First-principles data

dissociative attachment of a free electron to FeBr2(CO) (gas phase, products FeBr(CO)⁻ and Br) / ωB97M-V//ωB97X-D3(BJ) (remark: not checked against measurements; spin-contaminated) / 0 K thermochemical threshold energy 1.57 eV
gas-phase dissociative ionization e⁻ + MoO2Cl(OMe) → MoO2Cl⁺ + OCH3 + 2 e⁻ / ωB97M-V//ωB97X-D3(BJ) (remark: not checked against measurements) / 0 K thermochemical threshold energy 13.48 eV
gas-phase dissociative ionization e⁻ + ZnH(hmds) → Zn(hmds)⁺ + H + 2 e⁻, hmds: bis(trimethylsilyl)amido / PBE0-D3(BJ)//ωB97X-D3(BJ) (remark: not checked against measurements) / 0 K thermochemical threshold energy 10.59 eV
gas-phase electron-impact dissociative ionization e + LaF2 → LaF⁺ + F + 2e / ωB97M-V//ωB97X-D3(BJ) (remark: not checked against measurements) / 0 K thermochemical threshold energy 12.09 eV
gas-phase dissociative ionization e⁻ + Fe(C4H6)(CO) → Fe(CO) + 1,3-C4H6⁺ + 2 e⁻, ligand: butadiene / ωB97M-V//ωB97X-D3(BJ) (remark: not checked against measurements; spin-contaminated; a ground state's spin is unsure) / 0 K thermochemical threshold energy 11.09 eV
gas-phase DEA channel Mo(NH2)4 + e⁻ → Mo(NH2)3⁻ + NH2 / PBE0-D3(BJ)//ωB97X-D3(BJ) (remark: not checked against measurements) / 0 K thermochemical threshold energy 2.66 eV
reaction SnCl2(OH)2(g) + e⁻ → SnCl(OH)2(g) + Cl⁻(g) / B2GP-PLYP-D3(BJ)//ωB97X-D3(BJ) (remark: not checked against measurements) / 0 K thermochemical threshold energy 0.09 eV
the gas-phase dissociative ionization e⁻ + Fe(dmbd)(CO)2 → Fe(CO)2 + dmbd⁺ + 2 e⁻, dmbd: 2,3-dimethylbutadiene / B2GP-PLYP-D3(BJ)//ωB97X-D3(BJ) (remark: not checked against measurements; a ground state's spin is unsure; spin-contaminated) / 0 K thermochemical threshold energy 9.99 eV
electron-induced heterolytic cleavage CH2FCHF2 → CHF2CHF⁺ + H⁻ in the gas phase, parent molecule: 1,1,2-trifluoroethane / PBE0-D3(BJ)//ωB97X-D3(BJ) (remark: not checked against measurements) / 0 K thermochemical threshold energy 12.85 eV
CF3⁺ + C6F5 + 2e⁻ fragmentation channel of gas-phase C7F8 under electron impact, parent molecule: octafluorotoluene / ωB97M-V//ωB97X-D3(BJ) / 0 K thermochemical threshold energy 13.61 eV
the gas-phase ion-pair formation e⁻ + TeCl(OiPr) → Te(OiPr)⁺ + Cl⁻ + e⁻ / PBE0-D3(BJ)//ωB97X-D3(BJ) (remark: not checked against measurements) / 0 K thermochemical threshold energy 7.23 eV
gas-phase dissociative electron attachment e⁻ + SnMeBr2 → SnBr2⁻ + CH3 / ωB97M-V//ωB97X-D3(BJ) (remark: not checked against measurements) / 0 K thermochemical threshold energy -0.70 eV
the gas-phase ion-pair formation e⁻ + Mo(EtCp)(CO)2 → Mo(EtCp)(CO)⁻ + CO⁺ + e⁻ / r²SCAN-D4//ωB97X-D3(BJ) (remark: not checked against measurements; a ground state's spin is unsure) / 0 K thermochemical threshold energy 15.31 eV
dissociative (e,2e) reaction of gas-phase TiCl2Br2 leading to neutral TiClBr2 and the Cl⁺ ion / PBE0-D3(BJ)//ωB97X-D3(BJ) (remark: not checked against measurements) / 0 K thermochemical threshold energy 16.77 eV
gas-phase dissociative electron attachment e⁻ + SiH2(nPr) → SiH2⁻ + nPr / r²SCAN-D4//ωB97X-D3(BJ) (remark: not checked against measurements) / 0 K thermochemical threshold energy 1.37 eV
the gas-phase dissociative ionization e⁻ + ReO(NH2) → Re(NH2)⁺ + O + 2 e⁻ / r²SCAN-D4//ωB97X-D3(BJ) (remark: not checked against measurements) / 0 K thermochemical threshold energy 14.14 eV
the gas-phase dissociative ionization e⁻ + CrF4 → CrF3 + F⁺ + 2 e⁻ / r²SCAN-D4//ωB97X-D3(BJ) (remark: not checked against measurements) / 0 K thermochemical threshold energy 21.88 eV
Co(CO)(NO)⁺ + PF3 + 2e⁻ channel in electron ionization of gas-phase Co(CO)(NO)(PF3) / r²SCAN-D4//ωB97X-D3(BJ) (remark: not checked against measurements) / 0 K thermochemical threshold energy 9.47 eV
the gas-phase dissociative electron attachment e⁻ + SiMe2(NH2) → SiMe(NH2) + CH3⁻ / CCSD(T)//ωB97X-D3(BJ) (remark: not checked against measurements) / 0 K thermochemical threshold energy 1.98 eV
gas-phase DEA channel RhCl2(OH) + e⁻ → RhCl2 + OH⁻ / CCSD(T)//ωB97X-D3(BJ) (remark: not checked against measurements; some of this molecule's thresholds have a large triples correction; a ground state's spin is unsure) / 0 K thermochemical threshold energy 0.52 eV
dissociative attachment of a free electron to ReOCl (gas phase, products ReCl⁻ and O) / B2GP-PLYP-D3(BJ)//ωB97X-D3(BJ) (remark: not checked against measurements; includes a large, rough spin-orbit shift) / 0 K thermochemical threshold energy 5.27 eV
the gas-phase dissociative electron attachment e⁻ + SiCl2(OH) → SiCl(OH)⁻ + Cl / ωB97M-V//ωB97X-D3(BJ) (remark: not checked against measurements) / 0 K thermochemical threshold energy 2.24 eV
gas-phase DEA channel OAc + e⁻ → CO2⁻ + CH3, parent molecule: the neutral radical of the acetato ligand / B2GP-PLYP-D3(BJ)//ωB97X-D3(BJ) (remark: not checked against measurements) / 0 K thermochemical threshold energy -0.13 eV
electron-induced heterolytic cleavage PtOBr2 → PtBr2⁺ + O⁻ in the gas phase / r²SCAN-D4//ωB97X-D3(BJ) (remark: not checked against measurements; a ground state's spin is unsure) / 0 K thermochemical threshold energy 11.52 eV